Simulation summary

r²SCAN+rVV10 run on amorphous Sb5Te47Se48 (at.%) (remark: a learned potential made the glass) finished: harmonic specific heat at 100 K = 0.193 J/(g K), harmonic specific heat at 150 K = 0.215 J/(g K), harmonic specific heat at 200 K = 0.225 J/(g K), harmonic specific heat at 250 K = 0.230 J/(g K), harmonic specific heat at room temperature = 0.233 J/(g K), harmonic specific heat at 400 K = 0.236 J/(g K)
r²SCAN+rVV10 run on amorphous (Al2O3)0.653(SrO)0.347 (remark: a learned potential made the glass) finished: harmonic specific heat at 100 K = 0.236 J/(g K), harmonic specific heat at 150 K = 0.372 J/(g K), harmonic specific heat at 200 K = 0.486 J/(g K), harmonic specific heat at 250 K = 0.579 J/(g K), harmonic specific heat at room temperature = 0.653 J/(g K), harmonic specific heat at 400 K = 0.754 J/(g K)
r²SCAN+rVV10 run on amorphous Ge37Sb14Te39Se10 (at.%) (remark: a learned potential made the glass) finished: harmonic specific heat at 500 K = 0.243 J/(g K), harmonic specific heat at 600 K = 0.244 J/(g K)
r²SCAN+rVV10 run on amorphous La0.43Al0.22Hf0.18Zr0.17O0.74N0.63 (remark: a learned potential made the glass) finished: harmonic specific heat at 100 K = 0.155 J/(g K), harmonic specific heat at 150 K = 0.223 J/(g K), harmonic specific heat at 200 K = 0.275 J/(g K), harmonic specific heat at 250 K = 0.313 J/(g K), harmonic specific heat at room temperature = 0.341 J/(g K), harmonic specific heat at 400 K = 0.377 J/(g K)
r²SCAN+rVV10 run on amorphous In19Se81 (at.%) (remark: a learned potential made the glass) finished: harmonic specific heat at 500 K = 0.287 J/(g K), harmonic specific heat at 600 K = 0.288 J/(g K)
r²SCAN+rVV10 run on amorphous Ta27Te73 oxide (remark: a learned potential made the glass) finished: harmonic specific heat at 100 K = 0.162 J/(g K), harmonic specific heat at 150 K = 0.228 J/(g K), harmonic specific heat at 200 K = 0.278 J/(g K), harmonic specific heat at 250 K = 0.315 J/(g K), harmonic specific heat at room temperature = 0.342 J/(g K), harmonic specific heat at 400 K = 0.378 J/(g K)
r²SCAN+rVV10 run on amorphous Hf61Ba39 oxide (remark: a learned potential made the glass) finished: harmonic specific heat at 500 K = 0.316 J/(g K), harmonic specific heat at 600 K = 0.325 J/(g K)
r²SCAN+rVV10 run on amorphous ZnO–SnO2 (80 mol% ZnO, 20 mol% SnO2) (remark: a learned potential made the glass) finished: harmonic specific heat at 500 K = 0.525 J/(g K), harmonic specific heat at 600 K = 0.540 J/(g K)
r²SCAN+rVV10 run on amorphous (SiO2)0.693(B2O3)0.307 (remark: a learned potential made the glass; the cells have voids) finished: harmonic specific heat at 500 K = 1.06 J/(g K), harmonic specific heat at 600 K = 1.15 J/(g K)
r²SCAN+rVV10 run on amorphous Hf0.65Al0.2Si0.15O0.76N0.76 (remark: a learned potential made the glass) finished: harmonic specific heat at 500 K = 0.366 J/(g K), harmonic specific heat at 600 K = 0.382 J/(g K)
r²SCAN+rVV10 run on amorphous Sb23Se77 (at.%) (remark: a learned potential made the glass) finished: harmonic specific heat at 100 K = 0.213 J/(g K), harmonic specific heat at 150 K = 0.244 J/(g K), harmonic specific heat at 200 K = 0.259 J/(g K), harmonic specific heat at 250 K = 0.266 J/(g K), harmonic specific heat at room temperature = 0.270 J/(g K), harmonic specific heat at 400 K = 0.275 J/(g K)
r²SCAN+rVV10 run on amorphous (SiO2)0.76(SrO)0.24 (remark: a learned potential made the glass) finished: harmonic specific heat at 100 K = 0.255 J/(g K), harmonic specific heat at 150 K = 0.376 J/(g K), harmonic specific heat at 200 K = 0.474 J/(g K), harmonic specific heat at 250 K = 0.554 J/(g K), harmonic specific heat at room temperature = 0.621 J/(g K), harmonic specific heat at 400 K = 0.721 J/(g K)
DFT (r2SCAN) run on Fe62Mo10W8B20 glass (at.%) (remark: a learned potential made the glass) finished: harmonic specific heat at 100 K = 0.189 J/(g K), harmonic specific heat at 150 K = 0.263 J/(g K), harmonic specific heat at 200 K = 0.308 J/(g K), harmonic specific heat at 250 K = 0.335 J/(g K), harmonic specific heat at room temperature = 0.353 J/(g K), harmonic specific heat at 400 K = 0.374 J/(g K)
r²SCAN+rVV10 run on amorphous (Al2O3)0.587(SiO2)0.413 (remark: a learned potential made the glass) finished: harmonic specific heat at 100 K = 0.234 J/(g K), harmonic specific heat at 150 K = 0.402 J/(g K), harmonic specific heat at 200 K = 0.549 J/(g K), harmonic specific heat at 250 K = 0.672 J/(g K), harmonic specific heat at room temperature = 0.771 J/(g K), harmonic specific heat at 400 K = 0.913 J/(g K)
DFT (r2SCAN) run on Co88B12 glass (at.%) (remark: a learned potential made the glass) finished: harmonic specific heat at 500 K = 0.447 J/(g K), harmonic specific heat at 600 K = 0.454 J/(g K)
r²SCAN+rVV10 run on amorphous Ag5Ge9Te66S20 (at.%) (remark: a learned potential made the glass) finished: harmonic specific heat at 500 K = 0.239 J/(g K), harmonic specific heat at 600 K = 0.240 J/(g K)
r²SCAN+rVV10 run on amorphous (SiO2)0.684(Al2O3)0.197(Y2O3)0.118 (remark: a learned potential made the glass) finished: harmonic specific heat at 100 K = 0.234 J/(g K), harmonic specific heat at 150 K = 0.371 J/(g K), harmonic specific heat at 200 K = 0.486 J/(g K), harmonic specific heat at 250 K = 0.579 J/(g K), harmonic specific heat at room temperature = 0.655 J/(g K), harmonic specific heat at 400 K = 0.766 J/(g K)
r²SCAN+rVV10 run on amorphous Si59C41 (mass density 2.500 g cm⁻³) (remark: a learned potential made the glass) finished: harmonic specific heat at 100 K = 0.202 J/(g K), harmonic specific heat at 150 K = 0.380 J/(g K), harmonic specific heat at 200 K = 0.536 J/(g K), harmonic specific heat at 250 K = 0.662 J/(g K), harmonic specific heat at room temperature = 0.760 J/(g K), harmonic specific heat at 400 K = 0.894 J/(g K)
r²SCAN+rVV10 run on amorphous Si83Ca17 oxide (remark: a learned potential made the glass) finished: harmonic specific heat at 100 K = 0.275 J/(g K), harmonic specific heat at 150 K = 0.425 J/(g K), harmonic specific heat at 200 K = 0.547 J/(g K), harmonic specific heat at 250 K = 0.649 J/(g K), harmonic specific heat at room temperature = 0.733 J/(g K), harmonic specific heat at 400 K = 0.860 J/(g K)
r²SCAN+rVV10 run on amorphous In48Ga36Sn16 oxide (remark: a learned potential made the glass) finished: harmonic specific heat at 500 K = 0.464 J/(g K), harmonic specific heat at 600 K = 0.479 J/(g K)
r²SCAN+rVV10 run on amorphous (Al2O3)0.418(TiO2)0.411(HfO2)0.17 (remark: a learned potential made the glass) finished: harmonic specific heat at 500 K = 0.733 J/(g K), harmonic specific heat at 600 K = 0.767 J/(g K)
r²SCAN+rVV10 run on amorphous SnO2–In2O3–ZnO (51.5 mol% SnO2, 22.7 mol% In2O3, 25.8 mol% ZnO) (remark: a learned potential made the glass) finished: harmonic specific heat at 100 K = 0.170 J/(g K), harmonic specific heat at 150 K = 0.248 J/(g K), harmonic specific heat at 200 K = 0.307 J/(g K), harmonic specific heat at 250 K = 0.351 J/(g K), harmonic specific heat at room temperature = 0.383 J/(g K), harmonic specific heat at 400 K = 0.423 J/(g K)
r²SCAN+rVV10 run on amorphous C83Si10N7 at 3.096 g/cm³ (remark: a learned potential made the glass; the glass is under strong stress) finished: harmonic specific heat at 100 K = 0.0935 J/(g K), harmonic specific heat at 150 K = 0.224 J/(g K), harmonic specific heat at 200 K = 0.377 J/(g K), harmonic specific heat at 250 K = 0.534 J/(g K), harmonic specific heat at room temperature = 0.684 J/(g K), harmonic specific heat at 400 K = 0.944 J/(g K)
r²SCAN+rVV10 run on amorphous (TiO2)0.936(Al2O3)0.064 (remark: a learned potential made the glass) finished: harmonic specific heat at 100 K = 0.236 J/(g K), harmonic specific heat at 150 K = 0.392 J/(g K), harmonic specific heat at 200 K = 0.519 J/(g K), harmonic specific heat at 250 K = 0.615 J/(g K), harmonic specific heat at room temperature = 0.688 J/(g K), harmonic specific heat at 400 K = 0.782 J/(g K)
r²SCAN+rVV10 run on amorphous Al0.55Si0.45O1.05N0.45 (remark: a learned potential made the glass) finished: harmonic specific heat at 500 K = 0.989 J/(g K), harmonic specific heat at 600 K = 1.05 J/(g K)
DFT (r2SCAN) run on Ti40Al35C25 glass (at.%) (remark: a learned potential made the glass) finished: harmonic specific heat at 100 K = 0.273 J/(g K), harmonic specific heat at 150 K = 0.423 J/(g K), harmonic specific heat at 200 K = 0.524 J/(g K), harmonic specific heat at 250 K = 0.592 J/(g K), harmonic specific heat at room temperature = 0.639 J/(g K), harmonic specific heat at 400 K = 0.695 J/(g K)
r²SCAN+rVV10 run on amorphous (SiO2)0.64(BaO)0.36 (remark: a learned potential made the glass) finished: harmonic specific heat at 100 K = 0.220 J/(g K), harmonic specific heat at 150 K = 0.306 J/(g K), harmonic specific heat at 200 K = 0.373 J/(g K), harmonic specific heat at 250 K = 0.428 J/(g K), harmonic specific heat at room temperature = 0.472 J/(g K), harmonic specific heat at 400 K = 0.539 J/(g K)
r²SCAN+rVV10 run on amorphous (SiO2)0.788(BaO)0.176(B2O3)0.036 (remark: a learned potential made the glass) finished: harmonic specific heat at 500 K = 0.748 J/(g K), harmonic specific heat at 600 K = 0.794 J/(g K)
r²SCAN+rVV10 run on amorphous Si50Ca29B21 oxynitride with 13% N (remark: a learned potential made the glass) finished: harmonic specific heat at 100 K = 0.283 J/(g K), harmonic specific heat at 150 K = 0.436 J/(g K), harmonic specific heat at 200 K = 0.560 J/(g K), harmonic specific heat at 250 K = 0.663 J/(g K), harmonic specific heat at room temperature = 0.748 J/(g K), harmonic specific heat at 400 K = 0.876 J/(g K)
r²SCAN+rVV10 run on amorphous (SiO2)0.75(P2O5)0.188(Al2O3)0.063 (remark: a learned potential made the glass) finished: harmonic specific heat at 500 K = 0.964 J/(g K), harmonic specific heat at 600 K = 1.03 J/(g K)
r²SCAN+rVV10 run on amorphous Ga14As24Sb14Se48 (at.%) (remark: a learned potential made the glass) finished: harmonic specific heat at 100 K = 0.212 J/(g K), harmonic specific heat at 150 K = 0.253 J/(g K), harmonic specific heat at 200 K = 0.272 J/(g K), harmonic specific heat at 250 K = 0.282 J/(g K), harmonic specific heat at room temperature = 0.287 J/(g K), harmonic specific heat at 400 K = 0.293 J/(g K)
r²SCAN+rVV10 run on amorphous Ga62In38 oxide (remark: a learned potential made the glass) finished: harmonic specific heat at 100 K = 0.185 J/(g K), harmonic specific heat at 150 K = 0.272 J/(g K), harmonic specific heat at 200 K = 0.340 J/(g K), harmonic specific heat at 250 K = 0.390 J/(g K), harmonic specific heat at room temperature = 0.428 J/(g K), harmonic specific heat at 400 K = 0.476 J/(g K)